DFT results

## free-standing (-111) slab of monoclinic (P21/c) HfO2 with 5 cation layers, HF uptake: 1 per 44 Å² per face
r2SCAN+rVV10 results
remark: the same calculation in HSE06 missed its lab check; sensitive to the arrangement of H; the k-mesh can miss a band edge
bulk-referenced IP of the surface with the higher vacuum energy: 7.59 eV
bulk-based ionization potential (IP) of the surface with lower E_vac: 6.87 eV

## free-standing (111) slab of monoclinic (P21/c) Hf0.5Zr0.5O2 with 2 cation layers, alternating Hf and Zr planes, bare surfaces
r2SCAN+rVV10 results
remark: the same calculation in HSE06 missed its lab check; the k-mesh can miss a band edge
ionization energy (IE) from the bulk VBM to the mean vacuum level of the two faces: 7.26 eV